First-principles data

* gaseous TiF4(thf), thf: tetrahydrofuran: PBE0-D3(BJ) μ 5.80 D, highest occupied molecular orbital (HOMO) energy -8.95 eV, calculated E_LUMO − E_HOMO 6.72 eV, ZPE correction to the electronic energy 339.1 kJ/mol, standard molar entropy at 298 K 451 J/(mol K), harmonic vibrational frequency of the most intense IR band 738 cm^-1
* a-SiO₂ with a surface OH coverage of 4.1 per nm², tricarbonyl(1,3-cyclohexadiene)ruthenium adsorbed on a full inhibitor layer of bis(dimethylamino)dimethylsilane (bound by SiMe2(NMe2)2 + H* → SiC4H12N* + C2H7N; 2.1 per nm²), less one molecule per cell,, 1.45 nm² cell: rev-vdW-DF2//r2SCAN+rVV10 (remark: not checked against measurements; one patch of a glass that a learned potential made; the reference layer relaxed to a lower form; the slab has a lower form) energy of molecular adsorption, with negative values meaning bound -0.63 eV
* amorphous oxide of Ga and Zn in the atomic ratio 1:2, O atom (bonded to 4 Zn at 1.94 to 2.03 Å), defect-free, quenched sample 2: LAK on r2SCAN geometries (remark: such values missed their lab check; a learned potential made the glass) ¹⁷O C_Q -1.93 MHz
* sapphire (Al₂O₃), Sc(Al) defect, charge 0, atom: Al with 6 O at 1.86 to 1.97 Å, 3.7 Å from the defect: PBEsol ΔSCF on r2SCAN geometries (remark: such values missed their lab check, which had only other elements) Al 2p core-level binding energy shift from the defect-free crystal 0.03 eV
* loss of one I atom from adsorbed SiCl₃I to the surface, forming SiCl₃* and I*, on Si-terminated CoSi₂(111): rev-vdW-DF2 (remark: not checked against measurements) surface reaction energy ΔE, each adsorbate in its own cell -1.39 eV
* reaction 1/2 [IrCl3]2(g) + 1/2 Si2H6(g) → IrSi(s) + 3 HCl(g): RPBE//rev-vdW-DF2 (remark: this method missed its lab check, putting depositions too far uphill) reaction energy from total electronic energies -3.22 eV, reaction free energy at 200 °C with each gas at 1 bar -4.42 eV, reaction free energy at 300 °C with each gas at 1 bar -4.65 eV, reaction free energy at 400 °C with each gas at 1 bar -4.89 eV
* a-HfO₂ with a surface OH coverage of 6.7 per nm², reaction O-[C3H9Si]* + MoCl5 → O-MoCl4* + [C3H9Si]Cl at a full inhibitor layer of (dimethylamino)trimethylsilane (bound by SiMe3(NMe2) + H* → SiC3H9* + C2H7N; 2.5 per nm²), 1.19 nm² cell: optB88-vdW//r2SCAN+rVV10 (remark: not checked against measurements; one patch of a glass that a learned potential made; other bonds change too) reaction energy from the separated reactants to the adsorbed products -1.56 eV, ΔEr for non-interacting reactants going to non-interacting products -0.88 eV
* clean p(2×2) Si(100) with tilted (buckled) surface dimers and adsorbed CF₂, coverage 0.85 per nm², intact: r2SCAN+rVV10 shortest adsorbate–surface C–Si distance 1.95 Å, maximum adsorption-induced C–F bond length change 0.052 Å
* gaseous GeMeF, name: fluoro(methyl)germanium: CCSD(T)//ωB97X-D3(BJ) (remark: not checked against measurements) IE_v 9.41 eV, AIE 9.11 eV, vertical electron affinity 0.52 eV, adiabatic electron affinity Eea 0.62 eV, VDE of the anion 0.76 eV
* H₂O adsorbed on Al-terminated theta-CuAl₂(001): optB88-vdW//rev-vdW-DF2 (remark: the same calculation in rev-vdW-DF2 missed its lab check on binding energies) G_ads (harmonic), 10 Pa, 200 °C 0.51 eV, G_ads (harmonic), 10 Pa, 300 °C 0.74 eV, G_ads (harmonic), 10 Pa, 400 °C 0.95 eV
* gas-phase CO⁺ formation via e⁻ + Ir(C₂H₄)(CO) → Ir(C₂H₄) + CO⁺ + 2e⁻: PBE0-D3(BJ)//ωB97X-D3(BJ) (remark: not checked against measurements) Eth (thermochemical, 0 K) 16.51 eV
* tetragonal (P4mm) PbZr₀.₅Ti₀.₅O₃(001) sandwiched between SrO-terminated SrNbO₃(001) electrodes under short-circuit conditions, 17 cation planes thick, ending in (Zr,Ti)O2, ordered alloy, cubic perovskite SrNbO3 strained to fit the film, abrupt single-domain model: r2SCAN+rVV10 (remark: the same calculation in HSE06 missed its lab check; sensitive to the k-mesh; carriers spilled into the film in r2SCAN+rVV10, so barriers and fields reflect a pinned band edge, not the interface) EC − EF at the interface that the polarisation points away from 0.42 eV, electron barrier height for polarization directed toward the interface -0.45 eV, EF − EV at the interface that the polarisation points away from 2.39 eV, depth of the valence-band maximum below the electrode Fermi level (P toward the interface) 3.26 eV
* one Cr atom on substrate-free monolayer 1H-WS₂ with a W-centred vacancy complex that includes all six S neighbours, three from each face: r2SCAN+rVV10 (remark: not checked against measurements; the empty opening is metastable; the atom falls into the opening, which then holds it; leaving the opening costs more) permeation barrier across the sheet, referenced to the landing site 0.00 eV
* C in Fd-3m, Gd on C's site: DD-RSH-CAM minimum Gd–C interatomic distance in charge state -1 1.97 Å, displacement of Gd from the lattice site in charge state -1 0.09 Å
* zincblende GaP, Ta(Ga) defect, neutral, 2 unpaired electrons, 1e20 defects/cm³: PBEsol (partly with r2SCAN force constants) + T-matrix and Boltzmann transport (remark: the same calculation in r2SCAN missed its lab check; leaves out scattering by the defect's spin or reorientation; from a small supercell, whose images affect the defect strongly) mean phonon scattering rate at 0.5 THz due solely to defect-induced IFC changes 0.013 ns⁻¹, mean phonon scattering rate at 1 THz due solely to defect-induced IFC changes 0.24 ns⁻¹, mean phonon scattering rate at 1.5 THz due solely to defect-induced IFC changes 1.6 ns⁻¹, mean phonon scattering rate at 2 THz due solely to defect-induced IFC changes 9.0 ns⁻¹, mean phonon scattering rate at 3 THz due solely to defect-induced IFC changes 35 ns⁻¹
* interstitial Cu in amorphous GeSe, charge -1, Fermi level at mid-gap, mean over cells' lowest sites: HSE06 on r2SCAN geometries (remark: not checked against measurements; a learned potential made the glass) formation energy with μ_Cu set to the energy of an isolated Cu atom -3.16 eV